Simulation summary

When the reaction La-O + NH3 → La-NH2 + H-O of one molecule with one La-O bond in La2Hf2O7 in non-crystalline form (at one representative 2.57 Å La–O bond, attacked La coordinated by 6 O, leaving O by 4 La at 97°, 98° and 146° to that bond) is calculated with r2SCAN on r2SCAN+rVV10 geometries (remark: barely checked against measurements; a learned potential made the glass; other bonds change too; probably about 0.2 eV too low, to judge by coupled cluster on molecules; the search is unsure in glasses with a metal; the attacked bond doesn't fully break; a higher saddle may lie on the way), the transition-state energy (relative to the free gas and the empty glass) is 2.01 eV.
We ran PBE0-D3(BJ) on r2SCAN+rVV10 geometries on the reaction Si-O + HBr → Si-Br + H-O of one molecule with one Si-O bond in OSG network (SiCOH) of composition Si30C10O55H30 with a third as many CH3 groups as silicon atoms (minimum encountered when sampling such bonds) (remark: barely checked against measurements; the glass is a bond-switching model; probably about 0.2 eV too low, to judge by coupled cluster on molecules; the attacked bond doesn't fully break) and found that its transition-state energy (relative to the free gas and the empty glass) is 0.63 eV.
When the reaction Si-H + CH3OH → Si-OCH3 + H2 of one molecule with one Si-H bond in hydrogenated amorphous SiC with 42 atomic percent hydrogen (simulated as Si40C44H60) (average of 3 typical bonds) is calculated with PBE0-D3(BJ) on r2SCAN+rVV10 geometries (remark: barely checked against measurements; the glass is a bond-switching model; probably about 0.2 eV too low, to judge by coupled cluster on molecules), the transition-state energy (relative to the free gas and the empty glass) is 2.50 eV and the activation barrier (from the molecule's lowest state beside the bond) is 2.31 eV.
We ran r2SCAN+rVV10 on the reaction In-O + H2 → In-H + H-O of one molecule with one In-O bond in amorphous InGaZnO4 (at one 2.19 Å bond picked as typical, with the attacked In bonded to 6 O, and the leaving O to 4 In at angles of 108°, 112° and 139° to the bond) (remark: barely checked against measurements; a learned potential made the glass; other bonds change too; probably about 0.2 eV too low, to judge by coupled cluster on molecules; the search is unsure in glasses with a metal; reducing the cations instead may be far more favourable) and found that its transition-state energy (relative to the free gas and the empty glass) is 1.61 eV and its activation barrier (from the molecule's lowest state beside the bond) is 0.95 eV.
When the reaction Si-O + HCl → Si-Cl + H-O of one molecule with one Si-O bond in bond-switch-generated a-SiO2 of normal density (attack on the Si of an SiO4 unit at one 1.62 Å bond chosen for a low saddle point, leaving O shared by 2 Si with a bridging angle of 122°) is calculated with r2SCAN+rVV10 (remark: barely checked against measurements; the glass is a bond-switching model; probably about 0.2 eV too low, to judge by coupled cluster on molecules; the attacked bond doesn't fully break), the transition-state energy (relative to the free gas and the empty glass) is 0.47 eV and the activation barrier (from the molecule's lowest state beside the bond) is 0.60 eV.
When the etch step *SnF2 + HCl(g) → *SnF2-Cl + H (on 1 O) (HCl splitting its H-Cl bond) on rutile-type SnO2(110) bearing 4.7 terminal F/nm² and 4.7 bridging F/nm² after fluorination (before the step the site Sn has bonds of 2.02, 2.02, 2.03 and 2.03 (to O) and 2.08 and 2.08 Å (to F), 1.29 nm² slab cell) is calculated with rev-vdW-DF2//r2SCAN+rVV10 (remark: not checked against measurements; sensitive to the slab's thickness), the transition-state energy (relative to the separated reactants) is 1.05 eV and the reverse barrier is 0.02 eV.
When the reaction InMe3 → InMe2* + Me* (dissociative adsorption) on bare Cu2O(111) (periodic cell with a 1.24 nm² cross section) is calculated with rev-vdW-DF2//r2SCAN+rVV10 (remark: r2SCAN+rVV10 missed its lab check on barriers; a lower path may exist; the reference surface relaxed to a lower form; the surface rearranged as it relaxed), the transition-state energy (relative to the separated reactants) is -1.38 eV and the reverse barrier is 0.33 eV.
We ran PBE0-D3(BJ) on r2SCAN+rVV10 geometries on the reaction Hf-O + CH3OH → Hf-OCH3 + H-O of one molecule with one Hf-O bond in HfSiO4 in non-crystalline form (for a single site chosen for its low-energy transition state, bond length 2 Å, the Hf under attack bound to 6 O and the departing O to 1 Si and 1 Hf at 164° to that bond) (remark: barely checked against measurements; a learned potential made the glass; other bonds change too; probably about 0.2 eV too low, to judge by coupled cluster on molecules; the search is unsure in glasses with a metal) and found that its transition-state energy (relative to the free gas and the empty glass) is -0.56 eV.
We ran r2SCAN+rVV10 on the reaction B-N + CH3OH → B-OCH3 + H-N of one molecule with one B-N bond in amorphous SiBCN containing 8 atomic percent hydrogen (modeled as Si28B24N54C8H10) (average of 3 typical bonds) (remark: barely checked against measurements; the glass is a bond-switching model; this glass's gap and easiest reactions may be those of defects; probably about 0.2 eV too low, to judge by coupled cluster on molecules; many such bonds gave no path; at some sites the attacked bond doesn't fully break; at some sites the H passes by way of another atom) and found that its transition-state energy (relative to the free gas and the empty glass) is 1.35 eV and its activation barrier (from the molecule's lowest state beside the bond) is 2.12 eV.
We ran PBE0-D3(BJ) on r2SCAN+rVV10 geometries on the reaction Si-Si + NH3 → Si-NH2 + H-Si of one molecule with one Si-Si bond in SiOₓ (amorphous, x = 1.75, cell formula Si40O70) (average of 3 typical bonds) (remark: barely checked against measurements; the glass is a bond-switching model; probably about 0.2 eV too low, to judge by coupled cluster on molecules; many such bonds gave no path; at some sites the search may have missed a lower form) and found that its transition-state energy (relative to the free gas and the empty glass) is 2.96 eV.
When the reaction AlMe3 → AlMe2* + Me* (dissociative adsorption) on uncovered monoclinic WO3(001) (1.08 nm² slab cell) is calculated with RPBE//r2SCAN+rVV10 (remark: r2SCAN+rVV10 missed its lab check on barriers), the transition-state energy (relative to the separated reactants) is 1.26 eV and the reverse barrier (from an intermediate) is 0.41 eV.
When the reaction O-H* + AlMe3 → O-AlMe2* + CH4 (first ligand exchange) on GaN(0001), with OH on three in four of the top Ga atoms and H2O on the rest (1.05 nm² slab cell) is calculated with r2SCAN+rVV10 (remark: this method missed its lab check on barriers; the polar slab has an unscreened field), the transition-state energy (relative to the separated reactants) is -1.03 eV and the reverse barrier (from the adsorbed products) is 2.04 eV.
We ran PBE0-D3(BJ) on r2SCAN+rVV10 geometries on the reaction Hf-N + HCl → Hf-Cl + H-N of one molecule with one Hf-N bond in Hf2Si2O5N2 in non-crystalline form (single site selected for low ETS, d(Hf–N) = 2.12 Å, attacked Hf bonded to 3 O + 2 N, leaving N to 1 Si + 2 Hf at θ = 99°, 135° from this bond) (remark: barely checked against measurements; a learned potential made the glass; probably about 0.2 eV too low, to judge by coupled cluster on molecules; the search is unsure in glasses with a metal; the attacked bond doesn't fully break) and found that its transition-state energy (relative to the free gas and the empty glass) is 0.74 eV and its activation barrier (from the molecule's lowest state beside the bond) is 0.47 eV.
We ran r2SCAN+rVV10 on the etch step HF(g) → F (on 1 W) + H (on 1 N) (HF splitting its H-F bond, starting over W and N) on bare tetragonal W2N(001), of the β-Mo2N type (lateral cell area of 1.46 nm²) (remark: not checked against measurements; the surface is metastable, as it has a lower form) and found that its transition-state energy (relative to the separated reactants) is -0.42 eV and its reverse barrier is 1.42 eV.
We ran PBE0-D3(BJ) on r2SCAN+rVV10 geometries on the reaction Nb-O + NH3 → Nb-NH2 + H-O of one molecule with one Nb-O bond in Nb2O5 in non-crystalline form (minimum encountered when sampling such bonds) (remark: barely checked against measurements; a learned potential made the glass; probably about 0.2 eV too low, to judge by coupled cluster on molecules; the search is unsure in glasses with a metal) and found that its transition-state energy (relative to the free gas and the empty glass) is -0.19 eV.
When the reaction B-O + H2 → B-H + H-O of one molecule with one B-O bond in borosilicate glass with four B to 15 Si (modelled as Si30B8O72) (at one 1.38 Å bond picked for a low product, with the attacked B bonded to 3 O, and the leaving O to 2 B at an angle of 130° to the bond) is calculated with r2SCAN on r2SCAN+rVV10 geometries (remark: barely checked against measurements; the glass is a bond-switching model; probably about 0.2 eV too low, to judge by coupled cluster on molecules), the transition-state energy (relative to the free gas and the empty glass) is 1.97 eV and the activation barrier (from the molecule's lowest state beside the bond) is 2.00 eV.
We ran rev-vdW-DF2 on r2SCAN+rVV10 geometries on the reaction Si-H + NH3 → Si-NH2 + H2 of one molecule with one Si-H bond in H12Si108 model of a-Si:H with 10% H (at a 1.5 Å bond chosen as representative, where the Si under attack has one H neighbor at 1.50 Å and three Si at 2.35, 2.36 and 2.36 Å, and the leaving H is bound to 1 Si) (remark: barely checked against measurements; a learned potential made the glass; some cells of the glass have a lower form; probably about 0.2 eV too low, to judge by coupled cluster on molecules; the highest of 2 saddles) and found that its transition-state energy (relative to the free gas and the empty glass) is 1.51 eV.
When the reaction Ge-S + NH3 → Ge-NH2 + H-S of one molecule with one Ge-S bond in GeS2 in non-crystalline form (site selected as typical, Ge–S distance 2.22 Å, first shell of 4 S for the attacked Ge and 2 Ge for the leaving S, Ge–S–Ge = 100°) is calculated with r2SCAN+rVV10 (remark: barely checked against measurements; a learned potential made the glass; other bonds change too; probably about 0.2 eV too low, to judge by coupled cluster on molecules; the highest of 2 saddles), the transition-state energy (relative to the free gas and the empty glass) is 1.10 eV.
When the reaction Si-O + CH3OH → Si-OCH3 + H-O of one molecule with one Si-O bond in amorphous SiO2 with one OH group per six Si atoms (Si36O75H6 model) (site selected as typical, Si–O distance 1.64 Å, first shell of 4 O for the attacked Si and 2 Si for the leaving O, Si–O–Si = 132°) is calculated with rev-vdW-DF2 on r2SCAN+rVV10 geometries (remark: barely checked against measurements; the glass is a bond-switching model; probably about 0.2 eV too low, to judge by coupled cluster on molecules; leaves out any barrier to the bond's final parting; includes a lasting rearrangement of the glass), the transition-state energy (relative to the free gas and the empty glass) is 1.70 eV.
We ran r2SCAN+rVV10 on the reaction Si-F + H2S → Si-SH + HF of one molecule with one Si-F bond in fluorosilicate glass (SiOF) with 7% F (modelled as Si36F8O68) (mean over 3 typical bonds) (remark: barely checked against measurements; the glass is a bond-switching model; probably about 0.2 eV too low, to judge by coupled cluster on molecules) and found that its transition-state energy (relative to the free gas and the empty glass) is 1.74 eV and its activation barrier (from the molecule's lowest state beside the bond) is 1.81 eV.
We ran PBE0-D3(BJ) on r2SCAN+rVV10 geometries on the reaction Si-N + H2 → Si-H + H-N of one molecule with one Si-N bond in Si4O5N2 in non-crystalline form (average of 3 typical bonds) (remark: barely checked against measurements; a learned potential made the glass; probably about 0.2 eV too low, to judge by coupled cluster on molecules; at some sites the attacked bond doesn't fully break; at some sites a higher saddle may lie on the way) and found that its transition-state energy (relative to the free gas and the empty glass) is 2.55 eV and its activation barrier (from the molecule's lowest state beside the bond) is 2.63 eV.
We ran rev-vdW-DF2 on r2SCAN+rVV10 geometries on the reaction Si-H + HBr → Si-Br + H2 of one molecule with one Si-H bond in a-SiCN:H (21 at.% H, Si46N32C26H28) (average of 3 typical bonds) (remark: barely checked against measurements; the glass is a bond-switching model; this glass's gap and easiest reactions may be those of defects; probably about 0.2 eV too low, to judge by coupled cluster on molecules; many such bonds gave no path) and found that its transition-state energy (relative to the free gas and the empty glass) is 1.18 eV and its activation barrier (from the molecule's lowest state beside the bond) is 0.60 eV.
When the etch step (*N)2(*NH)Si(CH3) + HCl(g) → (*N)2(*NH)SiCl + CH4(g) (HCl replacing CH3) on NH2/NH-terminated β-Si3N4(0001) (6.0 NH2/nm², 6.0 NH/nm²) (periodic slab with a lateral area of 1.50 nm²) is calculated with RPBE//r2SCAN+rVV10 (remark: r2SCAN+rVV10 missed its lab check on barriers; a higher saddle may lie on the way; the saddle may be that of another motion), the transition-state energy (relative to the separated reactants) is 1.38 eV and the reverse barrier (from the adsorbed products) is 2.56 eV.
When the reaction Al-O + H2 → Al-H + H-O of one molecule with one Al-O bond in HfAl2O5 in non-crystalline form (one bond chosen for a low-lying TS, d(Al–O) = 1.8 Å, ∠Al–O–Al = 120° and 131° from this bond, 4 O on the attacked Al, 3 Al on the leaving O) is calculated with PBE0-D3(BJ) on r2SCAN+rVV10 geometries (remark: barely checked against measurements; a learned potential made the glass; other bonds change too; probably about 0.2 eV too low, to judge by coupled cluster on molecules; the search is unsure in glasses with a metal; includes a lasting rearrangement of the glass), the transition-state energy (relative to the free gas and the empty glass) is 0.63 eV.
We ran r2SCAN+rVV10 on the reaction Si-O + HBr → Si-Br + H-O of one molecule with one Si-O bond in borophosphosilicate glass with three B and two P to 14 Si (modelled as Si28B6P4O75) (at one 1.61 Å bond picked as typical, with the attacked Si bonded to 4 O, and the leaving O to 2 Si at an angle of 150° to the bond) (remark: barely checked against measurements; the glass is a bond-switching model; probably about 0.2 eV too low, to judge by coupled cluster on molecules) and found that its transition-state energy (relative to the free gas and the empty glass) is 1.72 eV and its activation barrier (from the molecule's lowest state beside the bond) is 2.10 eV.
We ran r2SCAN+rVV10 on the reaction SiH3(g) + H* → SiH4(g) (abstraction by a radical) at a surface Si atom that is rebonded to a step on H-covered Si(001)-2×1 with rebonded SB steps (4.73 nm² cell) (remark: this method missed its lab check on barriers; a barrierless path may exist) and found that its transition-state energy (relative to the separated reactants) is -0.11 eV and its reverse barrier (from the adsorbed products) is 0.61 eV.
When the reaction Si-O + H2S → Si-SH + H-O of one molecule with one Si-O bond in amorphous silicon oxycarbide with 9% C and no H (modelled as Si42C10O64) (mean over 3 typical bonds) is calculated with PBE0-D3(BJ) on r2SCAN+rVV10 geometries (remark: barely checked against measurements; the glass is a bond-switching model; probably about 0.2 eV too low, to judge by coupled cluster on molecules; at some sites a higher saddle may lie on the way), the transition-state energy (relative to the free gas and the empty glass) is 2.26 eV and the activation barrier (from the molecule's lowest state beside the bond) is 2.77 eV.
When the reaction AsH2C(CH3)3(g) → AsHC(CH3)3* + H* (dissociative adsorption) at the two atoms of one dimer (bare As and bare As) on GaAs(001)-β2(2×4), clean (top dimer, 2.55 nm² surface cell) is calculated with HSE06-D3(BJ)//r2SCAN+rVV10 (remark: r2SCAN+rVV10 missed its lab check on barriers; a higher saddle may lie on the way), the transition-state energy (relative to the separated reactants) is 1.55 eV and the reverse barrier is 0.53 eV.
We ran r2SCAN+rVV10 on the reaction Si-N + CH3OH → Si-OCH3 + H-N of one molecule with one Si-N bond in Si2N2O in non-crystalline form (single representative site, d(Si–N) = 1.75 Å, attacked Si coordination: 1 O + 3 N, leaving N coordination: 3 Si, ∠Si–N–Si = 87° and 134° to the breaking bond) (remark: barely checked against measurements; a learned potential made the glass; other bonds change too; probably about 0.2 eV too low, to judge by coupled cluster on molecules; the attacked bond doesn't fully break) and found that its transition-state energy (relative to the free gas and the empty glass) is 2.82 eV.
When the reaction As-As + HF → As-F + H-As of one molecule with one As-As bond in As2Se3 in non-crystalline form (minimum encountered when sampling such bonds) is calculated with r2SCAN+rVV10 (remark: barely checked against measurements; a learned potential made the glass; probably about 0.2 eV too low, to judge by coupled cluster on molecules), the transition-state energy (relative to the free gas and the empty glass) is 0.76 eV.
When the reaction OH* + aniline → NHPh* + H2O (surface group's replacement) on hydroxylated hexagonal La2O3(0001), with 10.0 OH per nm² (1.20 nm² cell) is calculated with r2SCAN+rVV10 (remark: not checked against measurements; a higher saddle may lie on the way; the barrier may be largely the molecule's release from another site; the product isn't quite the equation's; the saddle covers only part of the step; the saddle may be that of another motion), the transition-state energy (relative to the separated reactants) is -0.01 eV and the reverse barrier (from the adsorbed products) is 0.20 eV.
We ran rev-vdW-DF2 on r2SCAN+rVV10 geometries on the reaction Al-O + H2O → Al-OH + H-O of one molecule with one Al-O bond in LaAlO3 in non-crystalline form (at one 1.76 Å bond picked for a low transition state and for a low product, with the attacked Al bonded to 4 O, and the leaving O to 2 Al and 1 La at angles of 95° and 121° to the bond) (remark: barely checked against measurements; a learned potential made the glass; other bonds change too; probably about 0.2 eV too low, to judge by coupled cluster on molecules; the search is unsure in glasses with a metal; the attacked bond doesn't fully break; the energy may include a settling of the glass) and found that its transition-state energy (relative to the free gas and the empty glass) is -0.08 eV.